DFT results

formula; system; functional; remark; result
amorphous InZnO_x (In/Zn = 1/2); "O atom (bonded to 1 In and 3 Zn; 3.14 Å from the defect) at an O vacancy (charge 0; the missing O was bonded to 1 In and 3 Zn; nearest metals In at 1.9 Å, Zn at 2.0 Å, Zn at 2.5 Å, Zn at 2.6 Å and Zn at 3.3 Å)"; HSE06 on r2SCAN geometries; "such values missed their lab check; a learned potential made the glass; the structure isn't a minimum in HSE06; includes a lasting rearrangement of the glass"; quadrupole coupling C_Q of ¹⁷O -2.28 MHz
wurtzite-type Ga0.75Sc0.25N with yttrium substituted on 12.5% of the cation sites; stress-free, one quasi-random Ga30Sc12Y6N48 cell; r2SCAN; not checked against measurements; "lattice constant a 3.368 Å; lattice constant c 5.207 Å"